Crystal; System; Theory; Remark; Result
O_i near the a-Al2O3/a-SiO2 interface; 2.0 Å from interface 1 on the amorphous Al2O3 side, Fermi level at the a-Al2O3 VBM, O2 molecules as reference, 3 Al neighbours (q = +2), 4 Al neighbours (q = -2); r²SCAN; "one site in one model; includes a wider rearrangement of the stack; the defect moves or rebonds away from this site; not converged with the cell's size; not checked against measurements"; "formation energy (charge +1) 0.39 eV; formation energy (charge 0) 0.76 eV"
substitutional nitrogen (N_O) near the interface in an amorphous Al2O3-on-InGaZnO4 stack, both layers amorphous; 1.4 Å into the amorphous Al2O3 from interface 2, at a site bonded to 3 Al, Fermi level at the VBM of amorphous InGaZnO4, against N2 molecules and O2 molecules; HISS; "one site in one model; not converged with the cell's size; not checked against measurements"; formation energy (charge +2) 2.67 eV
CH2C(CH2)N adsorbed on Ni/Si-terminated NiSi(111) precovered with 2.6 Ni per nm²; 1.16 nm² cell; RPBE//rev-vdW-DF2; the same calculation in rev-vdW-DF2 missed its lab check on clean surfaces; formation energy (against CH4(g), NH3(g) and H2(g)) 4.27 eV
F_O in amorphous In-Ga-Zn-O (In:Ga:Zn = 1:3:2); on a threefold O site with Ga neighbors at 1.87, 1.87 and 1.88 Å in the pristine host, Fermi energy at the conduction band edge, with respect to ½F2 and ½O2; DD-PBE0; "a learned potential made the glass; not checked against measurements; one site in one model"; formation energy (charge +1) 0.70 eV
SiH3 adsorbed on Ni-terminated δ-Ni2Si(100) (axes b < a < c) precovered with 5.7 CO per nm²; in-plane cell area 1.05 nm²; optB88-vdW//rev-vdW-DF2; "the same calculation in rev-vdW-DF2 missed its lab check on clean surfaces; the layer rearranges into a higher form than its reference, and a lower one may exist"; "formation energy (against SiH4(g) and H2(g)) -1.07 eV; change in adsorption energy from the clean surface (positive if weaker) 0.57 eV"
N vacancy close to the SiO2/Al0.25Ga0.75N interface for the two polar orientations of Al0.25Ga0.75N; 5.9 Å into the Al0.25Ga0.75N from interface 2, the N face, (000-1), of Al0.25Ga0.75N against SiO2, at a site bonded to 2 Al + 2 Ga, Fermi level at the VBM of Al0.25Ga0.75N, against N2 molecules; HISS; "one site in one model; not checked against measurements"; "formation energy (charge +1) 1.62 eV; formation energy (charge 0) 5.42 eV; formation energy (charge -1) 9.32 eV"
CH3O on CO/Ir(111) at a precoverage of 7.8 CO/nm²; in-plane cell area 1.03 nm²; r2SCAN+rVV10//rev-vdW-DF2; "the same calculation in rev-vdW-DF2 missed its lab check on clean surfaces; the layer rearranges into a higher form than its reference, and a lower one may exist"; "formation energy (against CH4(g), H2O(g) and H2(g)) 1.31 eV; change in adsorption energy from the clean surface (positive if weaker) 0.22 eV"
SiH3SiH2SiH2 adsorbed on Si-terminated CoSi2(111) precovered with 1.8 PF3 per nm²; 1.12 nm² cell; RPBE//rev-vdW-DF2; the same calculation in rev-vdW-DF2 missed its lab check on clean surfaces; formation energy (against SiH4(g) and H2(g)) 0.03 eV
H interstitial defect in the vicinity of the orthorhombic Hf0.5Zr0.5O2(100)/a-SiO2 interface; 6.2 Å into the orthorhombic Hf0.5Zr0.5O2 from interface 2, bonded to 1 O at charge +1, bonded to 1 Hf + 1 Zr at charge -1, Fermi level at the VBM of orthorhombic Hf0.5Zr0.5O2, against H2 molecules; r²SCAN; "one site in one model; its depth differs with its charge; not checked against measurements"; formation energy (charge +1) -1.94 eV
C interstitial near the nitrided SiO2/4H-SiC interface on the polar (0001) and (000-1) faces; 1.8 Å into the amorphous SiO2 from interface 1, the Si face, (0001), of 4H-SiC against nitrided SiO2, bonded to 1 C + 1 H at charge +2, bonded to 1 C + 2 Si at charge -2, Fermi level at the VBM of 4H-SiC, against graphite; r²SCAN; "one site in one model; not converged with the cell's size; not checked against measurements"; formation energy (charge -2) 5.83 eV
atomic N adsorbed on Ru(0001) precovered with 1.3 dmpd per nm²; 1.59 nm² cell, dmpd: 2,4-dimethylpentadienyl; rev-vdW-DF2; this method missed its lab check on clean surfaces; formation energy (against NH3(g) and H2(g)) -0.40 eV
CHCHC adsorbed on the Al/Cu-terminated (001) surface of η2-CuAl, indexed with b < c < a; -; RPBE//rev-vdW-DF2; the same calculation in rev-vdW-DF2 missed its lab check; formation energy (against CH4(g) and H2(g)) 5.32 eV
SiBrCH3* on Mo(110); -; RPBE//rev-vdW-DF2; "the same calculation in rev-vdW-DF2 missed its lab check; some starts fell apart, so it may be short-lived"; formation energy (against CH4(g), SiH4(g), HBr(g) and H2(g)) -1.01 eV
interstitial H near the interface of HfO2 on Si(001); 0.1 Å into the amorphous HfO2 from interface 2, the lower (001) face of Si against HfO2, bonded to 1 O at charge +1, bonded to 1 H at charge -1, Fermi level at the VBM of Si, against H2 molecules; r²SCAN; "one site in one model; the defect moves or rebonds away from this site; its depth differs with its charge; not checked against measurements"; formation energy (charge -1) 0.97 eV
cyclo[CCHCH(O)CHCH] adsorbed on Rh(100); -; r2SCAN+rVV10//rev-vdW-DF2; the same calculation in rev-vdW-DF2 missed its lab check; formation energy (against H2O(g), CH4(g) and H2(g)) 5.61 eV
CH2C(C)CH2 adsorbed on Al-terminated NiAl(100); -; optB88-vdW//rev-vdW-DF2; the same calculation in rev-vdW-DF2 missed its lab check; formation energy (against CH4(g) and H2(g)) 2.91 eV